DFT results

Ti2NbMn3 in P4/mmm, no. 123; r²SCAN; energy above hull (E_hull) 30 meV/atom